Calculated properties

Formula  Case  Theory  Remark  Activation energy E_a, referenced to the adsorbed state [eV]  Saddle-point energy relative to the separated reactants [eV]  Overall activation barrier including product desorption (maximum energy increase from any state to a subsequent one) [eV]
α-cristobalite SiO2(101) with 4.9 Q3 silanols per nm²  etch step (*NH)(*O)2SiF + HF(g) + NH3(g) → (*O)2SiF2···*NH2 + NH3(g) (HF adding across the Si-N back bond, with NH3 as the proton's relay; NH in place of one of the site's O neighbours), simulation cell with a 1.63 nm² cross-section parallel to the surface  rev-vdW-DF2//r2SCAN+rVV10  r2SCAN+rVV10 missed its lab check on barriers; a higher saddle may lie on the way; the saddle covers only a later part of the step  0.65  -0.90  1.10